Calculated properties

DFT-PBE run on Ga2CaC2 [No. 10], (110) surface plane, 10.2 Å slab finished: work function Φ = 3.34 eV
DFT-r2SCAN run on ordered Sn1.5Ge1.5H, two-dimensional structure finished: work function Φ = 4.31 eV
DFT-PBE run on ordered Zr0.5Ti0.5Si [No. 31], (010) surface plane, 20.3 Å slab finished: work function Φ = 2.63 eV
DFT-PBEsol run on MoTi, (001)-cut slab, roughly 10 Å in thickness, a {211} face of the cubic parent, outermost titanium substituted with niobium finished: work function Φ = 3.78 eV
DFT-HSE06 run on NiAs-type CrTe [P63/mmc], (11-20) surface, 4.0 Å film (remark: doubtful: this k-mesh is coarse for a metal) finished: work function Φ = 4.50 eV
DFT-PBEsol run on In2CO [No. 160], (11-20) surface plane, 9.2 Å slab (remark: doubtful) finished: work function Φ = 4.70 eV
DFT-r2SCAN run on zirconium disulfide, neutral Zr vacancy in a sheet, 36-atom simulation cell, biaxially strained in-plane by -0.75% finished: work function Φ = 6.81 eV
DFT (LDA) run on Bi3Se4 [R-3m], sheet, 2 layers finished: work function Φ = 4.81 eV
DFT-PBE run on Mo2C [Pbcn], (010) surface, 12.1 Å film finished: work function Φ = 4.10 eV; vs measured: Mo2C (phase not stated): work function 4.74 eV
PW91 run on PdPt, (100)-cut slab, roughly 9 Å in thickness, a {111} face of the cubic parent, outermost palladium substituted with gold finished: work function Φ = 5.61 eV
DFT-r2SCAN run on δ1-molybdenum mononitride, (11-20) surface plane, 7.1 Å slab finished: work function Φ = 4.34 eV; vs measured: MoN (phase not stated): work function 5.33 eV (capacitor top electrode material)
PW91 run on Sn2CuAu, (10-10)-cut slab, around 8 angstroms thick, outermost tin swapped out for indium finished: work function Φ = 3.98 eV
DFT-r2SCAN run on ordered Hf0.8Zr0.2N [No. 71], (010) surface plane, 6.8 Å slab finished: work function Φ = 2.10 eV
DFT-PBE run on tantalum nitride [No. 194], (10-10) surface plane, 5.1 Å slab finished: work function Φ = 4.42 eV; vs measured: TaN (phase not stated): work function 4.3 eV (film, approximate, gate metal)
vdW-DF2 run on fluorite-type nickel disilicide, (110) surface plane, 9.5 Å slab finished: work function Φ = 4.80 eV; vs measured: NiSi2 (Fm-3m): work function 5.03 eV
DFT-PBEsol run on HgGeSe2 [No. 31], (100) surface plane, 5.9 Å slab finished: work function Φ = 5.42 eV